Zr<sub>3</sub>MoRu<sub>2</sub>Si<sub>3</sub> (space group Amm2), -0.5% uniaxial strain along [001] / GGA-PBEsol (remark: doubtful: the average over energy may be far from the value at the Fermi level itself, and can even change the other way) / D(E) averaged from about 0.2 eV below to about 0.2 eV above E<sub>F</sub> 0.356 states/eV per atom
Nb<sub>2</sub>TaMo<sub>6</sub> (space group C2/m), -1.5% uniaxial strain along [100] / r²SCAN / D(E) averaged from about 0.2 eV below to about 0.2 eV above E<sub>F</sub> 0.477 states/eV per atom / energy relative to the unstrained structure 2.904 meV/atom / uniaxial stress (+ tensile, − compressive) -3.676 GPa
La<sub>2</sub>Ir<sub>3</sub>CuGa<sub>4</sub> (space group P-4m2), -2% biaxial strain in the (110) plane / r²SCAN+SOC / D(E) averaged from about 0.2 eV below to about 0.2 eV above E<sub>F</sub> 0.671 states/eV per atom
Rh<sub>5</sub>Co (space group P-3m1), +0.5% biaxial strain in the (0001) plane / r²SCAN / D(E) averaged from about 0.2 eV below to about 0.2 eV above E<sub>F</sub> 1.192 states/eV per atom / spin polarisation near the Fermi level -13.80 % / largest atomic spin magnetic moment 2.178 μ_B
Pt<sub>4</sub>NiCu<sub>3</sub> (space group P4/mmm), +3% uniaxial strain along [100] / r²SCAN / D(E) averaged from about 0.2 eV below to about 0.2 eV above E<sub>F</sub> 0.633 states/eV per atom / spin polarisation near the Fermi level -31.38 % / largest atomic spin magnetic moment 1.129 μ_B / energy relative to the unstrained structure 5.090 meV/atom / uniaxial stress (+ tensile, − compressive) 4.392 GPa
Ta<sub>6</sub>HfRu (space group I4/mmm) / WC / D(E) averaged from about 0.2 eV below to about 0.2 eV above E<sub>F</sub> 0.965 states/eV per atom
TiNb<sub>3</sub>CN<sub>3</sub> (space group R3m) / GGA-PBEsol / D(E) averaged from about 0.2 eV below to about 0.2 eV above E<sub>F</sub> 0.391 states/eV per atom
ZrTa<sub>4</sub>Mo (space group Amm2) / SCAN+rVV10 / D(E) averaged from about 0.2 eV below to about 0.2 eV above E<sub>F</sub> 1.295 states/eV per atom
Ba<sub>2</sub>SrRuS<sub>6</sub> (space group I4/m), at 1.5 GPa / GGA-PBEsol (remark: doubtful: the average over energy may be far from the value at the Fermi level itself, and can even change the other way) / D(E) averaged from about 0.2 eV below to about 0.2 eV above E<sub>F</sub> 0.573 states/eV per atom
Cd4HgSeTe4 (space group I4mm), on the lattice of Pb4HgSeTe4 / LDA (remark: doubtful: a control may not isolate what it is meant to, or may not be quite as described) / D(E) averaged from about 0.2 eV below to about 0.2 eV above E<sub>F</sub> 0.567 states/eV per atom
TaCo7 (space group Fm-3m) / r²SCAN / D(E) averaged from about 0.2 eV below to about 0.2 eV above E<sub>F</sub> 0.723 states/eV per atom / spin polarisation near the Fermi level -79.54 % / largest atomic spin magnetic moment 2.064 μ_B
Mg<sub>3</sub>Pt<sub>3</sub>Zn<sub>2</sub> (space group Immm), +0.5% biaxial strain in the (001) plane / r²SCAN / D(E) averaged from about 0.2 eV below to about 0.2 eV above E<sub>F</sub> 0.241 states/eV per atom / energy relative to the unstrained structure 0.382 meV/atom / average in-plane stress (tensile positive) 0.865 GPa
Mn2CoPd3 (space group Cmmm), on the lattice of Mn2CoNi3 / SOGGA / D(E) averaged from about 0.2 eV below to about 0.2 eV above E<sub>F</sub> 1.338 states/eV per atom / spin polarisation near the Fermi level 28.17 % / largest atomic spin magnetic moment 2.172 μ_B
Sn<sub>4</sub>C<sub>3</sub>O (space group Cmmm) / r²SCAN / D(E) averaged from about 0.2 eV below to about 0.2 eV above E<sub>F</sub> 0.189 states/eV per atom
NiSi (space group Pmmn), +2.25% shear strain between [001] and [010] / WC / D(E) averaged from about 0.2 eV below to about 0.2 eV above E<sub>F</sub> 0.281 states/eV per atom / mean magnitude of the group velocity on the Fermi surface 5.835 10⁵ m/s / energy relative to the unstrained structure 2.235 meV/atom / shear component of the stress tensor 2.806 GPa
W<sub>2</sub>NiAg (space group Pmm2), at 4 GPa / LDA / D(E) averaged from about 0.2 eV below to about 0.2 eV above E<sub>F</sub> 0.714 states/eV per atom / mean magnitude of the group velocity on the Fermi surface 3.610 10⁵ m/s
AgCu<sub>2</sub> (space group Cmcm), +1.5% shear strain between [100] and [010] / r²SCAN / D(E) averaged from about 0.2 eV below to about 0.2 eV above E<sub>F</sub> 0.292 states/eV per atom / energy relative to the unstrained structure 0.583 meV/atom / shear component of the stress tensor 0.901 GPa
Pd2PtC2 (space group C2), -4.5% biaxial strain in the (010) plane / LAK / D(E) averaged from about 0.2 eV below to about 0.2 eV above E<sub>F</sub> 0.369 states/eV per atom
GdGa<sub>2</sub> (space group P6/mmm) / PBEsol+SOC / D(E) averaged from about 0.2 eV below to about 0.2 eV above E<sub>F</sub> 0.508 states/eV per atom / largest atomic spin magnetic moment 6.800 μ_B / largest magnitude of the atomic orbital moment μ<sub>L</sub> 0.038 μ_B
C15 PuPt<sub>2</sub> / GGA-PBEsol / D(E) averaged from about 0.2 eV below to about 0.2 eV above E<sub>F</sub> 2.675 states/eV per atom / spin polarisation near the Fermi level 85.35 % / isotropic shear modulus μ (Hill approximation) 87.08 GPa / Hill-averaged Young's modulus 226.2 GPa / elastic stiffness constant C<sub>11</sub> 283.4 GPa / elastic stiffness constant C<sub>12</sub> 138.8 GPa
Y<sub>2</sub>BiS<sub>2</sub> (space group I4/mmm) / HSE / D(E) averaged from about 0.2 eV below to about 0.2 eV above E<sub>F</sub> 0.259 states/eV per atom
MnFe<sub>3</sub>P<sub>4</sub> (space group Pmm2) / HISS / D(E) averaged from about 0.2 eV below to about 0.2 eV above E<sub>F</sub> 0.313 states/eV per atom
Rb<sub>2</sub>ZnCdAs<sub>2</sub> (space group P-4m2) / LDA / D(E) averaged from about 0.2 eV below to about 0.2 eV above E<sub>F</sub> 0.068 states/eV per atom
A15 V<sub>3</sub>Ga (space group Pm-3n), spins ferromagnetic / r²SCAN / D(E) averaged from about 0.2 eV below to about 0.2 eV above E<sub>F</sub> 1.224 states/eV per atom / spin polarisation near the Fermi level -27.33 %